| crystal | space group | system | method | remark | result |
|---|---|---|---|---|---|
| NiSi | Pmmn, orthorhombic | (100) surface, d_slab = 4.4 Å | r²SCAN+rVV10 | - | density of states within about 0.2 eV of the Fermi level 0.318 states/eV per atom |
| SnSi | Pmma, orthorhombic | - | LDA | - | density of states within about 0.2 eV of the Fermi level 0.093 states/eV per atom |
| hexagonal GaTe | P6_3/mmc, hexagonal | - | PBE+D4 | - | density of states within about 0.2 eV of the Fermi level 0.016 states/eV per atom |
| Sn2PbSi | P21/m | (010) surface, 8.9 Å film | r²SCAN+SOC | - | density of states within about 0.2 eV of the Fermi level 0.307 states/eV per atom |
| FeB4 | Pnnm | (010) surface, 7.9 Å film | LDA | - | density of states within about 0.2 eV of the Fermi level 0.362 states/eV per atom; spin polarisation near the Fermi level -9.03 %; largest spin moment on one atom 0.287 μB |
| Fe | Fm-3m, cubic | (001) surface, d_slab = 15.4 Å | PBEsol | doubtful | density of states within about 0.2 eV of the Fermi level 1.904 states/eV per atom |
| TiNiSi2 | - | (100)-oriented film, approximately 8 Å thick, indexed in the ordered unit cell, with Hf on the outermost Ti sites | RPBE | - | density of states within about 0.2 eV of the Fermi level 0.393 states/eV per atom |
| B2 CoFe | Pm-3m | (110) surface, 12.1 Å film | LDA | - | density of states within about 0.2 eV of the Fermi level 0.768 states/eV per atom; spin polarisation near the Fermi level -59.67 %; largest spin moment on one atom 2.808 μB |
| CdSnSb2 | R3m, rhombohedral | - | PBE | - | density of states within about 0.2 eV of the Fermi level 0.213 states/eV per atom; mean Fermi velocity 4.577 10⁵ m/s |
| LaSbTe | P4/nmm, tetragonal | (001) surface, d_slab = 9.4 Å | LDA | doubtful | density of states within about 0.2 eV of the Fermi level 0.163 states/eV per atom |
| ZrTiSi2 | Pmn21 | (100) surface, 3.7 Å film | PBE | - | density of states within about 0.2 eV of the Fermi level 0.732 states/eV per atom |
| Ta2NbSi6 | C222, orthorhombic | - | vdW-DF-C09 | - | density of states within about 0.2 eV of the Fermi level 0.345 states/eV per atom |
| rock-salt TiC | - | (001) surface, d_slab = 8.7 Å | PBE | - | density of states within about 0.2 eV of the Fermi level 0.163 states/eV per atom |
| HfTa2ZrNbC5 | Imm2, orthorhombic | (010) surface, d_slab = 4.5 Å | r2SCAN | doubtful | density of states within about 0.2 eV of the Fermi level 0.252 states/eV per atom |
| GaAl | Aem2, orthorhombic | - | LDA | - | density of states within about 0.2 eV of the Fermi level 0.157 states/eV per atom |
| LaCoSi | P4/nmm, tetragonal | (100) surface, d_slab = 8.0 Å | LDA | - | density of states within about 0.2 eV of the Fermi level 0.573 states/eV per atom |
| PdNiGe2 | Pmn21 | (100) surface, 5.3 Å film | PBEsol | - | density of states within about 0.2 eV of the Fermi level 0.444 states/eV per atom |
| FeNiB2 | Pmn2_1, orthorhombic | - | PBE | doubtful | density of states within about 0.2 eV of the Fermi level 0.432 states/eV per atom |
| GeSiCSn | P3m1, trigonal | (11-20) surface, d_slab = 5.6 Å | LDA | - | density of states within about 0.2 eV of the Fermi level 0.391 states/eV per atom |
| TiCoSi4 | Amm2, orthorhombic | (010) surface, d_slab = 5.2 Å | PBEsol | - | density of states within about 0.2 eV of the Fermi level 0.500 states/eV per atom |
| Co3Ge2 | P-6m2, hexagonal | (11-20) surface, d_slab = 5.8 Å | PBEsol | - | density of states within about 0.2 eV of the Fermi level 1.109 states/eV per atom; spin polarisation near the Fermi level -47.15 %; largest spin moment on one atom 1.042 μB |
| eta2-AlCu | C2/m, monoclinic | (100) surface, d_slab = 10.9 Å | r2SCAN | doubtful | density of states within about 0.2 eV of the Fermi level 0.343 states/eV per atom |
| AuNiPdSn | P3m1, trigonal | (11-20) surface, d_slab = 8.0 Å | PBE | doubtful | density of states within about 0.2 eV of the Fermi level 0.532 states/eV per atom |
| rhombohedral Bi | R-3m, rhombohedral | (0001) surface, d_slab = 15.3 Å | PBEsol | doubtful | density of states within about 0.2 eV of the Fermi level 0.142 states/eV per atom |
| TaAl | P-6m2 | (11-20) surface, 7.3 Å film | PBE | - | density of states within about 0.2 eV of the Fermi level 0.667 states/eV per atom |
| NiPS3 | C2/m, monoclinic | nanosheet, 2 layers thick | LDA | not the ground state | density of states within about 0.2 eV of the Fermi level 0.624 states/eV per atom; largest spin moment on one atom 0.002 μB |
| PtNiSi2 | Pmc2_1, orthorhombic | (110) surface, d_slab = 8.8 Å | PBEsol | - | density of states within about 0.2 eV of the Fermi level 0.359 states/eV per atom |
| Sb4As3Br3 | C2/m, monoclinic | nanosheet, 2 layers thick | PBE+D3(BJ) | - | density of states within about 0.2 eV of the Fermi level 0.131 states/eV per atom |
| NaBi | - | (110) film, about 12 Å thick ({100} on the underlying cubic axes), with Li for the outermost Na | LDA | doubtful | density of states within about 0.2 eV of the Fermi level 0.612 states/eV per atom |
| HfTiN2 | Pmmn, orthorhombic | (010) surface, d_slab = 8.8 Å | WC | - | density of states within about 0.2 eV of the Fermi level 0.432 states/eV per atom |
| WTiO4 | P21/c | (001) surface, 7.5 Å film | r2SCAN | - | density of states within about 0.2 eV of the Fermi level 0.402 states/eV per atom |
| CuO | - | (101)-oriented film, ~8 Å thick | PBEsol | - | density of states within about 0.2 eV of the Fermi level 0.690 states/eV per atom |